DFT results

BiLa3O7 in Cmcm, No. 63 | r2SCAN | average vibrational frequency of the lanthanum atoms 129 cm-1 | average vibrational frequency of the bismuth atoms 162 cm-1 | average vibrational frequency of the oxygen atoms 354 cm-1
double perovskite IrZnLa2O6 | r2SCAN | ⟨ω_ph⟩ 291 cm-1 | Debye temperature Θ_D based on the mean phonon frequency ⟨ω⟩ 559 K | maximum phonon gap 33 cm-1 | zero-point energy (ZPE) 54.2 meV/atom | specific heat at constant volume at 298 K 0.327 kJ/(kg K)
HfH2S in R3m, No. 160 | r2SCAN | average vibrational frequency of the hafnium atoms 144 cm-1 | average vibrational frequency of the hydrogen atoms 1113 cm-1 | average vibrational frequency of the sulfur atoms 301 cm-1
Sc3BiS6 in P2_1/m, No. 11 | r2SCAN | average vibrational frequency of the bismuth atoms 67 cm-1 | average vibrational frequency of the scandium atoms 198 cm-1 | average vibrational frequency of the sulfur atoms 232 cm-1
double perovskite Sc2MnNiO6 | r2SCAN+U | average vibrational frequency of the nickel atoms 242 cm-1 | average vibrational frequency of the manganese atoms 354 cm-1 | average vibrational frequency of the scandium atoms 259 cm-1 | average vibrational frequency of the oxygen atoms 451 cm-1
NbCu3SeS3 in R3m, No. 160 | r2SCAN | average vibrational frequency of the copper atoms 129 cm-1 | average vibrational frequency of the niobium atoms 239 cm-1 | average vibrational frequency of the selenium atoms 157 cm-1 | average vibrational frequency of the sulfur atoms 270 cm-1
BaRhB2O6 in R-3, No. 148 | r2SCAN | average vibrational frequency of the barium atoms 92 cm-1 | average vibrational frequency of the rhodium atoms 263 cm-1 | average vibrational frequency of the boron atoms 856 cm-1 | average vibrational frequency of the oxygen atoms 485 cm-1
MnBa4Sb3O12 in Im-3m, No. 229 | r2SCAN+U | average vibrational frequency of the barium atoms 103 cm-1 | average vibrational frequency of the manganese atoms 192 cm-1 | average vibrational frequency of the antimony atoms 219 cm-1 | average vibrational frequency of the oxygen atoms 331 cm-1
Ag2TlAsS4 in I222, No. 23 | r2SCAN | average vibrational frequency of the thallium atoms 41 cm-1 | average vibrational frequency of the silver atoms 61 cm-1 | average vibrational frequency of the arsenic atoms 215 cm-1 | average vibrational frequency of the sulfur atoms 218 cm-1
KTlHgSnTe4 in I222 | r2SCAN+rVV10 | average vibrational frequency of the potassium atoms 109 cm-1 | average vibrational frequency of the thallium atoms 36 cm-1 | average vibrational frequency of the mercury atoms 57 cm-1 | average vibrational frequency of the tin atoms 128 cm-1 | average vibrational frequency of the tellurium atoms 90 cm-1
Zr3HfO8 in P-1, No. 2 | r2SCAN | average vibrational frequency of the hafnium atoms 163 cm-1 | average vibrational frequency of the zirconium atoms 235 cm-1 | average vibrational frequency of the oxygen atoms 451 cm-1
Ga2Se5 in I4/m, No. 87 | r2SCAN+rVV10 | average vibrational frequency of the gallium atoms 173 cm-1 | average vibrational frequency of the selenium atoms 142 cm-1
Tb2OS2 in P2_1/c, No. 14 | r2SCAN | average vibrational frequency of the terbium atoms 122 cm-1 | average vibrational frequency of the oxygen atoms 417 cm-1 | average vibrational frequency of the sulfur atoms 234 cm-1
Mg2ZnTe3 in Cc | r2SCAN+rVV10 | average vibrational frequency of the magnesium atoms 230 cm-1 | average vibrational frequency of the zinc atoms 134 cm-1 | average vibrational frequency of the tellurium atoms 101 cm-1
Cu2Si2AsP3 in C2, No. 5 | r2SCAN | average vibrational frequency of the copper atoms 160 cm-1 | average vibrational frequency of the silicon atoms 324 cm-1 | average vibrational frequency of the arsenic atoms 172 cm-1 | average vibrational frequency of the phosphorus atoms 297 cm-1
X1-La2SiO5 | r2SCAN | average vibrational frequency of the lanthanum atoms 134 cm-1 | average vibrational frequency of the silicon atoms 568 cm-1 | average vibrational frequency of the oxygen atoms 429 cm-1